Calculated properties

HISS gives the (010) SrZnSn2 surface (space group P21/m, no. 11) (11.3 Å thick film) (remark: doubtful: it includes the strain energy of another functional's geometry) a surface energy of 0.61 J/m2.
DFT-r2SCAN gives the (101) Hg2SiS4 surface (space group I-42m, no. 121) (5.0 Å thick film) a calculated smallest direct gap of 2.736 eV.
MACE-MPA-0+D3(BJ) (machine-learned potential) gives a neutral Ti vacancy in ordered Hf0.5Ti0.5O2 (space group Pnc2, no. 30) (pure-element reservoirs, 24-atom supercell) a formation energy of 15.76 eV.
WC gives a substitutional Al impurity at the Zn site in Y2Rh2Zn (space group Immm, no. 71) (25% Al doping) a density of states within about 0.4 eV of the Fermi level of 0.534 states/eV per atom.
WC predicts that a neutral Cd vacancy (site 1 of 2) in Mg3Cd3Zn2O8 (space group Amm2, no. 38) (pure-element reservoirs, 32-atom supercell) (remark: doubtful: it includes the strain energy of another functional's geometry) has a formation energy of 3.66 eV.
SOGGA gives YPtSn (space group P-62m, no. 189) (remark: doubtful: it includes the strain energy of another functional's geometry) a formation energy of -1.14 eV/atom.
DFT-r2SCAN predicts that a substitutional Sr impurity at the La site in rhombohedral perovskite LaGaO3 (1 out of 8) has a substitution energy of 3.88 eV.
r²SCAN+SOC predicts that the (100) Zr2MoGe2 surface (space group P4/mbm, no. 127) (6.8 Å thick film) has a work function of 3.95 eV.
DFT-r2SCAN predicts that ZnCP2 (space group I-42d, no. 122) has a hole mass (harmonic mean over directions) of 0.379 m_e.
HSEsol gives a slab model of the (100) surface of MoRu2Ni (film thickness ca. 8 Å, Miller–Bravais indices {11-20} in the hexagonal parent, Pt substitution at the outermost Ni positions) a density of states within about 0.2 eV of the Fermi level of 0.630 states/eV per atom.
DFT-PBEsol gives a substitutional Sb impurity at the Sn site (11-fold site) in LaRhSn5 (space group P4/mmm, no. 123) (1 out of 20) a substitution energy of 0.29 eV.
DFT-HSE06 predicts that the (110) surface of SrTl (space group Pm-3m) (14.2 Å film) has a work function of 3.15 eV.